Simulation summary

compound  space group  system  method  remark  result
Ti6Rh7Al16  Fm-3m, #225  -  vdW-DF-cx  -  density of states within about 0.4 eV of the Fermi level 0.575 states/eV per atom
HgZn2SeTe2  Pm, #6  -  HSE06  -  computed widest gap near the Fermi level 0.973 eV; computed gap between filled and empty levels 0.973 eV
Sr3SeTe2  Immm, #71  (001)-oriented surface, 6.9-Å-thick slab  mBEEF  -  ionization energy 4.32 eV
Ba3SbO6  R-3, #148  neutral O vacancy, 30-atom cell, chemical potentials of the pure elements  r²SCAN  -  defect formation energy -0.97 eV
Au4Cu4Sn  I4/m, #87  (001)-oriented surface, 6.5-Å-thick slab  PBEsol  -  mean distance to the nearest neighbour 2.539 Å; distance between the film's outermost nuclei 4.417 Å; shortest distance between two atoms 2.418 Å
CaV2O5  Pmmn, #59  -  DD-RSH-CAM  doubtful  computed widest gap near the Fermi level 4.931 eV
ScTe  P4/nmm  (110) surface, 5.6 Å film  HSE06  -  density of states within about 0.2 eV of the Fermi level 0.426 states/eV per atom
Pd3Tl2S2  R-3m, #166  neutral interstitial N, 28-atom cell, chemical potentials of the pure elements  HSE06  doubtful: it includes the strain energy of another functional's geometry  defect formation energy 2.83 eV
IrRh2Al8  P1, #1  neutral interstitial N, 33-site supercell  vdW-DF-cx  -  density of states within about 0.4 eV of the Fermi level 0.301 states/eV per atom
PdNi2B  Cmcm, #63  C substituting for B, 1 of 6 replaced  BEEF-vdW  -  substitution energy 1.77 eV
Sc4ZrNi5  P4/mmm, #123  -  WC  doubtful: it includes the strain energy of another functional's geometry  energy of formation -0.47 eV/atom
CsRbSr2Cl6  Cmmm, #65  -  PBEsol+D3(BJ)  -  computed band gap 5.12 eV
Na4CoO4  P-1, #2  Cl substituting for O (site 4 of 4), 1 of 16 replaced  RS-DDH  not the ground state  computed widest gap near the Fermi level 4.025 eV; computed gap between filled and empty levels 4.025 eV; net spin moment of the cell 19 μB; largest spin moment on one atom 3.203 μB
V6IrGe  Pm-3, #200  Al substituting for Ge, 1 of 4 replaced  PBEsol  -  substitution energy 0.66 eV
La6Rh2CoPt  R3  -  r²SCAN  -  density of states within about 0.4 eV of the Fermi level 0.696 states/eV per atom
WMo3Se8  P-6m2  Cl substituting for Se (site 2 of 4), 12.5% Cl  TM  doubtful: the moment doesn't fit the electron count, so bands are partly filled on this k-mesh  computed gap between filled and empty levels 0.000 eV
SbGaSe2Te  Pm, #6  ultrathin sheet, layer count 2  r2SCAN+D3(BJ)  -  computed band gap 0.33 eV
Y8O5N  C222, #21  -  MACE-MPA-0 (machine-learned potential)  -  bulk modulus 110 GPa
Ag14SnGe  Amm2, #38  neutral interstitial O, 32-atom cell, chemical potentials of the pure elements  LDA  doubtful: it includes the strain energy of another functional's geometry  defect formation energy -1.15 eV
Cs2TeO2F4  C2/m, #12  (010)-oriented surface, 12.5-Å-thick slab  PBEsol  -  surface energy 0.21 J/m2
Ni10Al2Se3S  Amm2, #38  -  mBEEF  doubtful: it includes the strain energy of another functional's geometry  energy of mixing from Ni5AlSe2 and Ni5AlS2 in the I4/mmm structure -1.269 meV/atom
CsLiMgS2  I-4m2, #119  neutral Cs self-interstitial, 25-site supercell  HSE06  -  computed widest gap near the Fermi level 4.002 eV; computed gap between filled and empty levels 0.000 eV
V2W6CN7  P3m1, #156  P substituting for N (site 7 of 7), P doping level: 14.3%  HISS  -  density of states within about 0.4 eV of the Fermi level 0.302 states/eV per atom
BiSbWO6  Cm, #8  -  r²SCAN  -  hole mass (harmonic mean over directions) 3.617 m_e
Mg2Tl  P-62m  (10-10) surface, 7.0 Å film  r²SCAN  -  mean distance to the nearest neighbour 2.977 Å; distance between the film's outermost nuclei 5.218 Å; shortest distance between two atoms 2.906 Å
SrGe2O5  P-1, #2  -  MACE-MPA-0 (machine-learned potential)  -  bulk modulus 118 GPa
NbW3S3Se5  Cm  neutral W vacancy (site 2 of 3), 24-atom cell, from the pure elements  HSE06+D3(BJ)  doubtful: it includes the strain energy of another functional's geometry  defect formation energy 4.09 eV
MgSiO3 post-perovskite  Cmcm, #63  Ti substituting for Mg, 1 of 10 replaced  r²SCAN  doubtful: two programs disagree under PBEsol  largest spin moment on one atom 1.411 μB
Ti3HfCN3  Amm2, #38  neutral C self-interstitial, 32-site supercell  WC  -  density of states within about 0.4 eV of the Fermi level 0.342 states/eV per atom
LiBaAlF6  P312  -  PBEsol  -  shear modulus (Hill average) 25.51 GPa; Young's modulus (Hill average) 66.73 GPa; elastic constant C11 88.36 GPa; elastic constant C12 36.75 GPa; elastic constant C13 43.40 GPa
LuYO4  Cm, #8  (010)-oriented surface, 3.6-Å-thick slab  r2SCAN+D3(BJ)-ATM  -  electron affinity 1.66 eV
CuBC4N4  P-43m  Nb substituting for Cu, 1 in 4  BLYP  doubtful: it includes the strain energy of another functional's geometry  substitution energy 1.16 eV